PET-OMat-S (machine-learned potential) run on MoCr₂C (Cmcm, No. 63), +0.75% uniaxial strain along [100] finished: total energy per atom referenced to zero strain = 0.486 meV per atom, uniaxial stress (+ tensile, − compressive) = 1.938 GPa
SCAN run on WRh₂Al (P4/mmm, No. 123), +2% biaxial strain in the (100) plane, other dimensions held (remark: doubtful: the differences between the cells may be largely numerical noise or rounding) finished: total energy per atom referenced to zero strain = 19.02 meV per atom
GGA-PBEsol run on Zr4N2O5 (I4cm), -2% biaxial strain in the (110) plane finished: total energy per atom referenced to zero strain = 12.00 meV per atom, average in-plane stress (σxx + σyy)/2 (tensile > 0) = -8.337 GPa
r2SCAN meta-GGA run on ZnHg₄Se₂Te₃ (I4̄m2, No. 119), -1% biaxial strain in the (001) plane finished: total energy per atom referenced to zero strain = 0.924 meV per atom, average in-plane stress (σxx + σyy)/2 (tensile > 0) = -0.451 GPa
SOGGA run on Sr₂SiGeH₁₂ (R3̄m, No. 166), +2.4% biaxial strain in the (0001) plane finished: total energy per atom referenced to zero strain = 2.926 meV per atom, average in-plane stress (σxx + σyy)/2 (tensile > 0) = 2.145 GPa
PET-OMat-S (machine-learned potential) run on Na₄MgSi₂Se₆ (C2, No. 5), -1% uniaxial strain along [100] finished: total energy per atom referenced to zero strain = 0.395 meV per atom, uniaxial stress (+ tensile, − compressive) = -0.525 GPa
LAK run on Cs₂ScI₅ (P4/mmm, No. 123), -1.5% uniaxial strain along [001] finished: total energy per atom referenced to zero strain = 1.225 meV per atom, uniaxial stress (+ tensile, − compressive) = -0.486 GPa
PET-OMat-S (machine-learned potential) run on PtB (I4/mmm, No. 139), +3.6% shear strain between [110] and [001] finished: total energy per atom referenced to zero strain = 2.897 meV per atom, shear stress = 1.841 GPa